Relaxed structures from a DFT study of these cases:
- an O vacancy with 2 N in place of 2 O beside it near the interface of amorphous Al2O3 on β-Ga2O3(-201)
- an O vacancy near the interface of amorphous Al2O3 on β-Ga2O3(-201)

They can include metastable forms and reference structures, such as a clean host or a free molecule. Learned potentials proposed many of the starting structures, and made any amorphous part.

A periodic cell (Al48Ga60N2O159, charge +2), relaxed in r2SCAN:
269
Lattice="10.5862 0 0 0.3246 10.5813 0 0 0 25.3893" pbc="T T T"
Al 0.494 9.935 0.046
Ga 5.99 8.682 0.135
Ga 3.703 6.653 0.236
Ga 7.853 0.145 0.435
Ga 9.905 2.255 0.37
Ga 1.719 4.231 0.454
O 3.406 4.851 0.829
O 5.471 6.94 0.79
O 7.631 9.071 1.038
O 1.014 2.666 1.091
O 0.432 5.513 1.085
O 4.786 9.949 1.106
O 9.616 0.469 1.189
O 3.909 1.91 1.238
O 6.227 4.011 1.155
O 8.413 6.131 1.174
O 6.669 1.431 1.258
O 2.627 7.687 1.292
O 10.509 8.488 1.323
O 1.871 10.424 1.325
O 8.839 3.383 1.424
Ga 6.475 5.876 2.027
Ga 4.36 3.752 2.096
Ga 2.096 1.592 2.241
Ga 8.709 8.016 2.197
Ga 3.235 9.268 2.171
Ga 1.059 7.175 2.256
Ga 5.087 0.783 2.421
Ga 7.287 2.889 2.481
Ga 9.397 4.937 2.495
Ga 10.858 10.1 2.644
O 4.959 5.299 3.137
O 2.783 3.197 3.175
O 7.138 7.351 3.167
O 3.334 0.374 3.302
O 5.523 2.513 3.339
O 9.91 6.702 3.273
O 7.678 4.626 3.367
O 2.087 6.02 3.446
O 4.299 8.179 3.433
O 1.504 8.819 3.42
O 0.646 1.064 3.503
O 9.275 9.435 3.474
O 6.467 10.246 3.522
O 8.335 1.756 3.61
O 10.533 3.918 3.592
Ga 3.801 6.483 3.963
Ga 6.001 8.524 4.021
Ga 1.676 4.343 4.079
Ga 7.806 0.091 4.165
Ga 10.021 2.249 4.158
Ga 9.759 6.86 5.139
Ga 3.199 0.5 5.156
Ga 5.384 2.628 5.195
Ga 7.563 4.744 5.212
Ga 1.387 8.932 5.255
O 4.895 0.944 5.734
O 7.075 3.063 5.774
O 9.262 5.19 5.754
O 0.848 7.263 5.768
O 3.065 9.42 5.776
O 4.226 3.818 5.949
O 3.673 6.587 5.88
O 5.867 8.689 5.913
O 7.691 0.238 6.013
O 2.071 1.688 5.984
O 9.871 2.358 6.014
O 1.496 4.464 5.951
O 6.415 5.933 5.97
O 8.615 8.024 5.979
O 10.799 10.139 6.009
Ga 4.852 5.354 6.946
Ga 4.101 8.328 6.946
Ga 0.508 1.111 6.988
Ga 8.104 1.996 7.024
Ga 2.689 3.225 6.976
Ga 10.292 4.115 6.986
Ga 1.904 6.208 6.96
Ga 7.05 7.463 6.965
Ga 9.233 9.566 6.992
Ga 6.249 10.462 6.976
O 9.305 0.739 8.045
O 6.547 1.413 8.034
O 0.915 2.866 8
O 8.737 3.534 8.033
O 3.106 4.998 7.996
O 0.351 5.63 8.026
O 5.277 7.1 7.995
O 2.53 7.755 7.977
O 7.455 9.204 8.004
O 4.715 9.866 8
O 3.716 2.179 8.245
O 5.873 4.296 8.238
O 1.522 0.064 8.264
O 8.061 6.405 8.268
O 10.254 8.517 8.26
Ga 3.238 0.485 8.766
Ga 5.405 2.616 8.815
Ga 7.567 4.717 8.788
Ga 9.772 6.828 8.772
Ga 1.382 8.941 8.765
Ga 0.762 3.003 9.837
Ga 5.142 7.217 9.847
Ga 7.313 9.347 9.84
Ga 9.157 0.849 9.889
Ga 2.972 5.119 9.851
O 2.446 3.454 10.433
O 0.242 1.354 10.495
O 4.647 5.562 10.48
O 6.831 7.68 10.469
O 8.988 9.748 10.51
O 3.09 0.623 10.637
O 10.168 4.194 10.597
O 3.987 8.414 10.626
O 1.239 9.078 10.639
O 6.148 10.54 10.608
O 7.982 2.042 10.666
O 5.283 2.747 10.695
O 7.429 4.815 10.678
O 1.807 6.319 10.651
O 9.639 6.974 10.672
Ga 0.252 5.686 11.596
Ga 7.836 6.532 11.59
Ga 2.437 7.854 11.649
Ga 4.615 9.954 11.619
Ga 1.33 0.262 11.652
Ga 6.444 1.46 11.679
Ga 3.502 2.383 11.652
Ga 8.621 3.591 11.674
Ga 10.118 8.688 11.662
Ga 5.665 4.476 11.762
O 4.707 1.133 12.709
O 1.979 1.785 12.687
O 4.085 3.92 12.696
O 9.068 5.375 12.703
O 6.307 6.042 12.722
O 2.856 9.602 12.674
O 10.678 10.23 12.683
O 7.477 0.313 12.845
O 1.252 4.683 12.843
O 0.688 7.57 12.804
O 5.667 8.871 12.844
N 9.614 2.58 12.935
O 6.891 3.263 12.864
O 8.586 7.903 12.933
O 3.418 6.843 12.955
Ga 9.16 0.853 13.378
Ga 0.774 2.997 13.363
Ga 2.918 5.142 13.42
Ga 7.36 9.225 13.416
Ga 5.115 7.239 13.463
Al 9.121 6.361 14.145
Al 2.761 9.779 14.43
Al 4.614 1.184 14.49
Al 0.648 7.77 14.625
Al 6.814 3.274 14.676
O 6.231 1.633 15.03
O 10.67 6.154 15.021
O 4.402 10.152 14.957
O 1.248 0.289 15.154
O 8.911 0.844 15.217
O 0.798 2.955 15.233
O 5.62 4.532 15.213
O 2.836 5.09 15.235
O 2.204 8.306 15.216
O 3.537 2.34 15.336
O 5.256 7.353 15.333
O 7.224 9.357 15.267
O 7.928 6.708 15.353
O 9.954 8.773 15.449
Al 6.363 6.064 15.903
Al 7.179 0.427 16.011
Al 1.931 1.725 15.95
Al 4.03 3.946 16.09
N 8.067 3.231 16.151
Al 5.478 8.999 16.209
Al 10.424 10.402 16.216
Al 9.93 2.92 16.315
Al 1.425 5.277 16.451
Al 8.415 8.239 16.462
O 5.602 0.076 17.03
Al 2.305 8.4 17.032
O 10.576 1.449 17.178
O 10.64 4.306 17.227
O 1.469 6.867 17.337
O 3.917 9.08 17.308
O 8.64 10.321 17.293
O 2.721 4.292 17.427
O 6.873 5.356 17.423
O 6.729 8.095 17.389
O 2.575 1.087 17.532
O 0.992 9.556 17.468
O 5.116 3.531 17.629
O 9.303 7.225 17.731
Al 4.074 0.173 17.912
Al 6.992 3.522 17.89
Al 1.041 0.522 18.309
Al 8.216 5.973 18.377
Al 3.87 4.169 18.725
Al 0.329 7.443 18.73
O 8.522 4.245 18.835
Al 7.805 0.461 18.896
O 6.767 1.95 18.909
Al 10.283 4.168 18.953
Al 6.62 8.258 19.169
O 4.446 0.488 19.633
O 10.706 5.795 19.596
O 2.106 7.933 19.607
O 4.22 5.614 19.652
O 4.922 8.378 19.731
O 0.512 2.895 19.845
O 7.504 6.795 19.756
O 7.551 9.61 19.781
O 9.174 0.69 19.923
O 10.309 8.621 19.944
O 1.192 0.204 19.962
O 3.535 2.963 19.967
Al 3.614 7.212 20.146
Al 5.317 2.11 20.19
Al 1.997 3.083 20.82
Al 4.459 9.771 20.806
O 5.888 3.736 20.889
Al 1.264 9.131 20.876
Al 10.573 1.29 20.952
Al 9.084 9.593 20.955
Al 5.07 5.309 21.32
Al 0.358 5.833 21.349
Al 8.014 6.493 21.439
O 1.703 4.673 21.668
O 9.27 5.229 21.841
O 4.109 6.862 21.815
O 2.953 9.449 21.76
O 5.505 1.482 21.889
O 10.645 10.246 21.943
O 1.606 1.843 21.957
O 0.94 7.35 22.009
O 8.686 8.025 21.965
O 6.427 6.242 22.092
O 5.581 9.332 22.088
O 9.531 2.212 22.242
O 8.188 10.559 22.334
Al 5.655 3.122 22.726
O 4.32 4.368 22.698
Al 6.2 0.081 22.756
Al 5.504 7.653 22.844
Al 8.925 3.733 22.918
Al 2.699 4.76 23.173
Al 9.294 0.655 23.256
O 7.221 3.699 23.473
Al 3.135 9.419 23.567
Al 1.769 1.729 23.692
Al 8.658 8.274 23.727
Al 1.021 7.375 23.754
O 6.943 7.958 24.004
O 3.088 0.54 24.095
O 2.097 3.416 24.155
O 2.244 6.137 24.21
O 4.298 8.172 24.193
O 9.908 7.027 24.254
O 1.558 8.961 24.269
O 0.267 1.032 24.367
O 5.302 2.401 24.368
O 9.783 4.143 24.422
O 9.446 9.724 24.418
O 6.229 10.498 24.504
O 8.289 1.671 24.681
Al 4.519 0.971 25.15
Al 6.836 2.878 25.141
Al 9.616 5.649 25.32

A periodic cell (Al48Ga60N2O159, charge +3, net moment 1 μB), relaxed in r2SCAN:
269
Lattice="10.5862 0 0 0.3246 10.5813 0 0 0 25.3893" pbc="T T T"
Al 0.455 9.934 0.043
Ga 5.96 8.683 0.144
Ga 3.678 6.658 0.231
Ga 7.82 0.145 0.437
Ga 9.879 2.25 0.363
Ga 1.694 4.226 0.464
O 3.382 4.856 0.814
O 5.446 6.941 0.788
O 7.609 9.067 1.031
O 0.991 2.656 1.083
O 0.402 5.505 1.073
O 4.761 9.953 1.109
O 9.586 0.466 1.18
O 3.885 1.913 1.244
O 6.206 4.016 1.156
O 8.392 6.13 1.161
O 6.65 1.435 1.259
O 2.604 7.693 1.281
O 10.488 8.487 1.305
O 1.845 10.426 1.314
O 8.813 3.386 1.401
Ga 6.461 5.877 2.015
Ga 4.345 3.757 2.085
Ga 2.081 1.593 2.238
Ga 1.04 7.178 2.243
Ga 8.694 8.014 2.187
Ga 3.212 9.27 2.168
Ga 5.071 0.786 2.423
Ga 7.274 2.891 2.479
Ga 9.387 4.938 2.478
Ga 10.846 10.103 2.635
O 4.947 5.299 3.127
O 2.768 3.204 3.161
O 7.127 7.348 3.156
O 3.321 0.375 3.299
O 5.513 2.514 3.335
O 9.903 6.704 3.258
O 7.674 4.625 3.355
O 2.073 6.025 3.433
O 4.286 8.183 3.424
O 1.495 8.82 3.405
O 0.636 1.064 3.495
O 9.265 9.434 3.458
O 6.459 10.249 3.514
O 8.329 1.761 3.603
O 10.521 3.92 3.576
Ga 3.789 6.485 3.943
Ga 5.992 8.525 4.001
Ga 7.802 0.092 4.148
Ga 10.016 2.251 4.147
Ga 1.662 4.348 4.063
Ga 3.209 0.497 5.149
Ga 9.772 6.858 5.124
Ga 5.398 2.624 5.186
Ga 7.581 4.742 5.196
Ga 1.399 8.93 5.239
O 4.904 0.942 5.732
O 9.277 5.191 5.746
O 7.085 3.066 5.771
O 0.859 7.263 5.757
O 3.074 9.418 5.771
O 4.24 3.811 5.945
O 1.504 4.461 5.938
O 3.681 6.583 5.864
O 5.878 8.689 5.897
O 7.708 0.239 5.998
O 2.08 1.684 5.975
O 9.894 2.358 6.005
O 6.435 5.93 5.959
O 8.632 8.033 5.95
O 10.817 10.138 5.993
Ga 4.864 5.357 6.916
Ga 1.917 6.21 6.941
Ga 7.073 7.471 6.932
Ga 4.118 8.325 6.925
Ga 0.526 1.103 6.976
Ga 8.13 1.989 7
Ga 2.696 3.221 6.956
Ga 10.319 4.114 6.973
Ga 9.257 9.562 6.969
Ga 6.27 10.456 6.958
O 9.339 0.737 8.022
O 6.569 1.41 8.012
O 0.947 2.869 8.01
O 8.767 3.53 8.008
O 3.117 4.991 7.977
O 0.377 5.629 8.018
O 5.299 7.098 7.971
O 2.557 7.744 7.972
O 7.482 9.208 7.984
O 4.74 9.854 7.993
O 3.714 2.174 8.234
O 5.881 4.308 8.228
O 8.095 6.43 8.229
O 1.537 0.06 8.263
O 10.278 8.519 8.251
Ga 3.257 0.471 8.744
Ga 5.412 2.611 8.747
Ga 7.598 4.737 8.691
Ga 9.805 6.829 8.766
Ga 1.408 8.932 8.754
Ga 0.833 3.003 9.848
Ga 2.968 5.13 9.813
Ga 5.177 7.245 9.808
Ga 7.364 9.351 9.819
Ga 9.223 0.845 9.859
O 4.643 5.586 10.446
O 6.865 7.686 10.446
O 0.287 1.366 10.518
O 2.52 3.466 10.486
O 9.033 9.756 10.501
O 3.13 0.604 10.627
O 8.045 2.055 10.598
O 5.277 2.753 10.639
O 10.252 4.214 10.601
O 7.5 4.86 10.583
O 1.836 6.321 10.647
O 4.029 8.409 10.626
O 1.287 9.062 10.632
O 6.19 10.546 10.585
O 9.677 6.981 10.668
Ga 5.764 4.512 11.499
Ga 1.382 0.237 11.641
Ga 6.521 1.457 11.607
Ga 3.562 2.316 11.627
Ga 8.683 3.615 11.589
Ga 0.313 5.696 11.647
Ga 7.898 6.562 11.57
Ga 2.49 7.833 11.65
Ga 10.166 8.68 11.644
Ga 4.673 9.938 11.613
O 6.923 3.284 12.621
O 4.739 1.125 12.706
O 2.045 1.772 12.696
O 9.114 5.379 12.695
O 6.355 5.999 12.674
O 2.904 9.57 12.669
O 10.74 10.208 12.665
O 7.531 0.348 12.823
N 9.708 2.576 12.842
O 1.388 4.649 12.841
O 0.73 7.525 12.798
O 5.741 8.869 12.819
O 4.369 3.857 12.917
O 3.503 6.788 12.937
O 8.614 7.918 12.933
Ga 9.226 0.84 13.335
Ga 0.859 2.99 13.402
Ga 5.2 7.234 13.44
Ga 7.412 9.271 13.449
Ga 3.028 5.116 13.493
Al 5.905 3.454 14.031
Al 9.096 6.377 14.151
Al 2.798 9.724 14.424
Al 4.605 1.14 14.52
Al 0.671 7.719 14.625
O 6.164 1.88 14.874
O 4.436 10.112 14.94
O 10.653 6.114 15.022
O 1.305 0.229 15.175
O 9.101 0.923 15.166
O 2.242 8.243 15.195
O 0.741 2.896 15.259
O 5.495 4.635 15.262
O 2.784 5.038 15.287
O 5.304 7.418 15.301
O 7.266 9.537 15.271
O 3.517 2.323 15.365
O 7.915 6.766 15.351
O 9.994 8.765 15.415
Al 6.364 6.117 15.941
Al 7.291 0.795 16.022
Al 1.906 1.694 16.001
Al 3.963 3.929 16.202
Al 5.556 9.085 16.167
Al 10.511 10.356 16.164
Al 9.848 2.691 16.376
Al 1.317 5.205 16.448
Al 8.417 8.386 16.489
N 7.963 2.528 16.792
O 5.627 0.218 16.997
Al 2.378 8.324 17.002
O 0.1 1.334 17.194
O 10.497 4.216 17.208
O 1.483 6.812 17.324
O 3.965 9.089 17.288
O 8.677 10.287 17.257
O 6.88 5.336 17.412
O 6.715 8.157 17.377
O 2.614 4.216 17.48
O 1.032 9.44 17.487
O 2.61 1.05 17.556
O 5.052 3.552 17.718
O 9.29 7.272 17.724
Al 4.118 0.182 17.917
Al 6.928 3.527 18.044
Al 1.12 0.405 18.312
Al 8.194 6.005 18.367
Al 0.334 7.471 18.668
Al 7.701 0.433 18.827
Al 3.772 4.152 18.788
Al 10.202 4.175 18.962
O 8.452 4.312 18.964
O 6.701 1.926 19.094
Al 6.554 8.257 19.159
O 10.674 5.826 19.571
O 2.032 7.937 19.631
O 4.408 0.472 19.655
O 4.125 5.609 19.686
O 7.457 6.824 19.742
O 4.859 8.364 19.738
O 7.49 9.609 19.77
O 9.111 0.658 19.903
O 0.432 2.912 19.88
O 10.231 8.684 19.927
O 1.12 0.193 19.982
O 3.459 2.945 20.025
Al 3.544 7.211 20.173
Al 5.241 2.099 20.257
Al 4.415 9.759 20.818
Al 1.919 3.103 20.85
O 5.811 3.743 20.919
Al 1.22 9.138 20.93
Al 10.55 1.302 20.971
Al 8.97 9.597 20.994
Al 5.005 5.316 21.344
Al 0.305 5.85 21.33
Al 7.956 6.491 21.419
O 1.646 4.699 21.681
O 9.225 5.247 21.832
O 4.049 6.874 21.838
O 2.905 9.455 21.775
O 5.411 1.49 21.945
O 10.57 10.254 21.938
O 1.537 1.845 21.974
O 0.861 7.394 21.983
O 8.634 8.029 21.958
O 6.374 6.253 22.081
O 5.538 9.332 22.096
O 9.456 2.207 22.209
O 7.795 0.004 22.324
O 4.272 4.392 22.737
Al 6.134 0.091 22.774
Al 5.598 3.139 22.76
Al 8.873 3.745 22.901
Al 5.46 7.655 22.854
Al 2.646 4.775 23.187
Al 9.234 0.663 23.264
O 7.179 3.707 23.477
Al 3.102 9.425 23.585
Al 1.732 1.733 23.709
Al 0.973 7.388 23.743
Al 8.615 8.259 23.738
O 6.902 7.955 24.003
O 3.053 0.547 24.105
O 2.055 3.421 24.156
O 2.19 6.159 24.198
O 9.868 7.021 24.24
O 4.261 8.176 24.204
O 1.513 8.972 24.254
O 0.22 1.037 24.356
O 5.269 2.411 24.396
O 9.751 4.136 24.396
O 9.4 9.721 24.403
O 6.193 10.498 24.516
O 8.253 1.667 24.669
Al 6.813 2.882 25.148
Al 4.487 0.976 25.161
Al 9.587 5.636 25.305

A periodic cell (Al48Ga60N2O159, charge +3, net moment 1 μB), relaxed in r2SCAN:
269
Lattice="10.5862 0 0 0.3246 10.5813 0 0 0 25.3893" pbc="T T T"
Al 0.473 9.94 0.046
Ga 5.967 8.691 0.134
Ga 3.685 6.661 0.236
Ga 7.833 0.154 0.44
Ga 9.887 2.259 0.369
Ga 1.703 4.232 0.461
O 3.392 4.858 0.808
O 5.454 6.947 0.778
O 7.621 9.069 1.015
O 1.001 2.662 1.076
O 6.209 4.019 1.147
O 0.417 5.514 1.073
O 4.767 9.958 1.101
O 9.597 0.474 1.177
O 6.652 1.442 1.245
O 3.893 1.92 1.235
O 8.398 6.135 1.162
O 2.606 7.699 1.277
O 10.493 8.494 1.308
O 1.852 10.431 1.315
O 8.817 3.393 1.404
Ga 6.461 5.882 2.018
Ga 4.345 3.76 2.088
Ga 2.08 1.598 2.241
Ga 8.694 8.02 2.191
Ga 3.216 9.274 2.17
Ga 1.044 7.182 2.25
Ga 5.068 0.791 2.423
Ga 7.271 2.897 2.477
Ga 9.381 4.944 2.49
Ga 10.844 10.106 2.641
O 4.943 5.308 3.121
O 2.764 3.21 3.157
O 7.122 7.358 3.15
O 3.318 0.38 3.297
O 5.51 2.518 3.332
O 9.898 6.708 3.263
O 7.665 4.63 3.358
O 2.074 6.025 3.433
O 4.285 8.183 3.421
O 1.49 8.824 3.41
O 0.63 1.071 3.495
O 9.259 9.442 3.459
O 6.457 10.249 3.506
O 8.324 1.76 3.596
O 10.52 3.92 3.577
Ga 3.787 6.488 3.957
Ga 5.987 8.529 4.012
Ga 1.66 4.351 4.072
Ga 7.793 0.098 4.158
Ga 10.007 2.255 4.154
Ga 9.754 6.857 5.133
Ga 3.194 0.498 5.154
Ga 5.38 2.626 5.191
Ga 7.558 4.742 5.207
Ga 1.382 8.93 5.248
O 4.892 0.941 5.725
O 9.258 5.187 5.745
O 7.071 3.06 5.767
O 0.843 7.26 5.758
O 3.06 9.417 5.768
O 4.22 3.816 5.938
O 1.488 4.462 5.943
O 3.666 6.585 5.871
O 5.861 8.688 5.903
O 7.687 0.238 6.006
O 2.066 1.686 5.978
O 9.865 2.357 6.009
O 6.41 5.931 5.958
O 8.61 8.023 5.968
O 10.795 10.137 6.002
Ga 4.847 5.352 6.932
Ga 4.098 8.325 6.937
Ga 0.504 1.108 6.98
Ga 8.1 1.994 7.019
Ga 2.684 3.223 6.966
Ga 10.288 4.112 6.981
Ga 1.899 6.205 6.952
Ga 7.046 7.461 6.951
Ga 9.229 9.563 6.981
Ga 6.246 10.46 6.969
O 9.304 0.737 8.04
O 6.545 1.409 8.029
O 0.912 2.863 7.995
O 8.734 3.531 8.029
O 3.102 4.993 7.986
O 0.347 5.627 8.02
O 5.276 7.096 7.984
O 2.528 7.75 7.968
O 7.454 9.2 7.993
O 4.713 9.862 7.992
O 3.712 2.18 8.24
O 5.865 4.295 8.229
O 1.515 0.067 8.264
O 8.055 6.406 8.259
O 10.247 8.516 8.256
Ga 1.38 8.939 8.746
Ga 3.235 0.483 8.751
Ga 5.403 2.614 8.803
Ga 7.561 4.716 8.77
Ga 9.768 6.824 8.759
Ga 0.766 2.995 9.829
Ga 2.975 5.107 9.838
Ga 5.148 7.206 9.833
Ga 7.321 9.335 9.826
Ga 9.163 0.842 9.88
O 2.448 3.445 10.437
O 0.235 1.359 10.521
O 4.646 5.555 10.475
O 6.832 7.674 10.467
O 8.99 9.742 10.512
O 3.098 0.616 10.628
O 10.173 4.18 10.6
O 1.811 6.304 10.645
O 3.994 8.403 10.614
O 1.247 9.068 10.625
O 6.158 10.527 10.602
O 7.994 2.031 10.673
O 5.295 2.741 10.689
O 7.426 4.81 10.665
O 9.637 6.962 10.665
Ga 1.344 0.245 11.633
Ga 3.516 2.373 11.64
Ga 0.258 5.675 11.588
Ga 7.84 6.521 11.578
Ga 2.447 7.84 11.627
Ga 10.132 8.673 11.636
Ga 4.622 9.941 11.6
Ga 6.453 1.444 11.663
Ga 8.618 3.592 11.654
Ga 5.67 4.47 11.746
O 4.726 1.128 12.7
O 2.002 1.76 12.694
O 4.1 3.907 12.696
O 9.071 5.349 12.701
O 6.314 6.029 12.719
O 2.866 9.592 12.66
O 10.696 10.202 12.68
O 1.258 4.674 12.846
O 0.687 7.547 12.785
O 5.664 8.864 12.841
O 7.477 0.302 12.854
N 9.657 2.542 12.895
O 6.925 3.262 12.869
O 3.421 6.837 12.947
O 8.589 7.88 12.936
Ga 9.168 0.804 13.369
Ga 0.821 2.985 13.361
Ga 2.932 5.135 13.405
Ga 5.12 7.227 13.449
Ga 7.361 9.203 13.395
Al 9.116 6.35 14.131
Al 2.769 9.777 14.409
Al 4.625 1.183 14.475
Al 0.644 7.766 14.595
Al 6.793 3.281 14.667
O 6.237 1.637 15.041
O 10.668 6.153 15.019
O 4.406 10.156 14.957
O 1.255 0.272 15.168
O 8.931 0.872 15.211
O 0.796 2.932 15.231
O 5.616 4.533 15.224
O 2.833 5.08 15.222
O 2.202 8.3 15.187
O 3.547 2.335 15.33
O 5.256 7.353 15.323
O 7.232 9.346 15.253
O 7.932 6.689 15.357
O 9.958 8.774 15.437
Al 1.951 1.717 15.939
Al 6.354 6.07 15.914
Al 7.19 0.411 15.982
Al 4.024 3.945 16.087
N 8.06 3.223 16.162
Al 5.483 8.994 16.193
Al 10.436 10.396 16.198
Al 9.938 2.882 16.32
Al 1.413 5.268 16.424
Al 8.416 8.226 16.441
O 5.623 0.067 17.037
Al 2.316 8.388 16.986
O 10.574 1.423 17.193
O 10.625 4.295 17.216
O 1.491 6.856 17.327
O 3.918 9.075 17.293
O 8.64 10.323 17.28
O 2.705 4.275 17.412
O 6.852 5.37 17.438
O 6.729 8.094 17.381
O 2.583 1.074 17.524
O 0.988 9.519 17.482
O 5.105 3.527 17.645
O 9.308 7.239 17.729
Al 4.084 0.165 17.899
Al 6.974 3.554 17.913
Al 1.063 0.501 18.293
Al 8.2 5.994 18.376
Al 3.843 4.172 18.721
Al 0.348 7.452 18.687
O 8.509 4.268 18.841
Al 7.739 0.431 18.854
O 6.773 1.955 18.92
Al 10.267 4.189 18.946
Al 6.583 8.253 19.158
O 4.435 0.495 19.621
O 4.174 5.625 19.645
O 10.687 5.829 19.588
O 2.043 7.943 19.631
O 4.882 8.385 19.719
O 7.491 6.816 19.757
O 7.51 9.611 19.783
O 9.139 0.657 19.918
O 0.48 2.914 19.856
O 10.246 8.682 19.929
O 1.142 0.211 19.957
O 3.503 2.969 19.966
Al 3.572 7.221 20.143
Al 5.284 2.124 20.189
Al 1.973 3.109 20.825
Al 4.446 9.782 20.801
O 5.859 3.749 20.872
Al 1.254 9.157 20.916
Al 10.581 1.309 20.971
Al 8.999 9.611 21.007
Al 5.035 5.32 21.31
Al 0.331 5.847 21.345
Al 7.981 6.5 21.439
O 1.677 4.699 21.667
O 9.245 5.245 21.83
O 4.074 6.876 21.807
O 2.933 9.474 21.758
O 5.465 1.496 21.883
O 10.607 10.259 21.937
O 1.578 1.858 21.957
O 0.881 7.397 21.984
O 8.66 8.04 21.967
O 6.392 6.253 22.08
O 5.566 9.34 22.078
O 9.491 2.216 22.208
O 7.823 0.016 22.328
Al 5.627 3.134 22.725
O 4.291 4.376 22.686
Al 6.157 0.101 22.761
Al 5.474 7.662 22.841
Al 8.895 3.746 22.906
Al 2.677 4.776 23.176
Al 9.262 0.672 23.27
O 7.196 3.707 23.46
Al 3.118 9.436 23.575
Al 1.751 1.745 23.7
Al 0.994 7.394 23.745
Al 8.634 8.267 23.752
O 6.919 7.959 23.993
O 3.068 0.556 24.093
O 2.074 3.432 24.149
O 2.219 6.165 24.184
O 9.887 7.024 24.242
O 4.277 8.186 24.186
O 1.532 8.979 24.25
O 0.24 1.047 24.351
O 5.285 2.405 24.361
O 9.764 4.144 24.4
O 9.424 9.729 24.401
O 6.201 10.501 24.501
O 8.269 1.675 24.665
Al 6.816 2.885 25.14
Al 4.5 0.979 25.156
Al 9.6 5.642 25.313
